First-principles data

Ru(0001), with a full layer of H in fcc hollows, Cl atom (bonded to Ga; one of 3 alike) of intact adsorbed GaCl3, coverage 0.99 per nm² by PBEsol ΔSCF on r2SCAN+rVV10 geometries (remark: its lab check passed, but had no case like this) -> binding energy of the Cl 2p3/2 photoemission line (zero at the Fermi level, calibrated using one measured line) 197.63 eV
hydroxylated monoclinic ZrO2 (-111) facet with 4.5 μ-OH groups per nm², Cl atom (bonded to Mo; one of 2 alike) of intact adsorbed MoOCl4, surface concentration Γ = 0.75 nm⁻² by HSE06 ΔSCF on r2SCAN+rVV10 geometries (remark: its lab check passed, but had no case like this; a bond of the surface opens) -> EB(Cl 2p3/2) (adsorbate-free surface E_vac = 0, calibrated to one experimental line) 202.92 eV
AlN(10-10), with one F on each top Al and one H on each top N, Cl atom (bonded to Mo; accepting 2 H bonds from N; one of 2 alike) of intact adsorbed MoO2Cl2, surface concentration Γ = 1.08 nm⁻² by r2SCAN ΔSCF on r2SCAN+rVV10 geometries (remark: its lab check passed, but had no case like this) -> EB(Cl 2p3/2) (adsorbate-free surface E_vac = 0, calibrated to one experimental line) 204.77 eV
bare Si(100), with buckled dimers (p(2×2)), Cl atom (in Cl3Mo; bonded to Mo) of reacted MoCl5 (split into Cl3Mo (on Si) and 2 × Cl (on Si)), coverage 0.85 per nm² by r2SCAN ΔSCF on r2SCAN+rVV10 geometries (remark: its lab check passed, but had no case like this; other products may be lower) -> EB(Cl 2p3/2) (adsorbate-free surface E_vac = 0, calibrated to one experimental line) 202.93 eV
clean monoclinic HfO2(-111) surface, Cl atom (in Cl4Nb; bonded to Nb) of reacted NbCl5 (split into Cl4Nb (on Hf and O) and Cl (on Hf)), surface concentration Γ = 0.76 nm⁻² by PBEsol ΔSCF on r2SCAN+rVV10 geometries (remark: its lab check passed, but had no case like this; other products may be lower) -> EB(Cl 2p3/2) (adsorbate-free surface E_vac = 0, calibrated to one experimental line) 204.13 eV
0.25 ML O(fcc)/Ir(111)-(2×2), Cl atom (bonded to Ir of the surface) of reacted WOCl4 (split into Cl3OW (on Ir and O) and Cl (on Ir)), surface concentration Γ = 0.98 nm⁻² by r2SCAN ΔSCF on r2SCAN+rVV10 geometries (remark: its lab check passed, but had no case like this; other products may be lower) -> binding energy of the Cl 2p3/2 photoemission line (zero at the Fermi level, calibrated using one measured line) 196.82 eV
bare W(110) slab, Cl atom (in Cl3Ti; bonded to Ti, and to W of the surface; one of 2 alike) of the adsorbed product of the step TiCl4 → TiCl3* + Cl*, surface concentration Γ = 0.88 nm⁻² by RPBE ΔSCF on r2SCAN+rVV10 geometries (remark: its lab check passed, but had no case like this; the product may have lower forms) -> binding energy of the Cl 2p3/2 photoemission line (zero at the Fermi level, calibrated using one measured line) 198.99 eV
uncovered (111) face of In2O3 in its bixbyite form, Cl atom (in Cl3Si; bonded to Si; Cl-Si 2.01 Å; one of 2 alike) of reacted SiCl4 (split into Cl3Si (on O) and Cl (on In)), surface concentration Γ = 0.56 nm⁻² by PBEsol ΔSCF on r2SCAN+rVV10 geometries (remark: its lab check passed, but had no case like this; other products may be lower) -> EB(Cl 2p3/2) (adsorbate-free surface E_vac = 0, calibrated to one experimental line) 205.65 eV